When CuTiNS (space group R3̄m, #166) (at 8 GPa) is calculated with GGA-PBEsol, the cell volume per atom is 12 Å³/atom. We ran PET-OMat-S (machine-learned potential) on V₂Ti₂O₇ (space group C2/m, #12) and found that its cell volume per atom is 13 Å³/atom.